Compound; Space group; Method; Mean free path of electrons at 300 K in r2SCAN, with any correction for spin-orbit coupling [nm]; Phonon-limited resistivity at 300 K [μΩ cm]
Ti3CSe; Cmcm; phonons alone in r2SCAN, at 300 K; 4.5; 62.12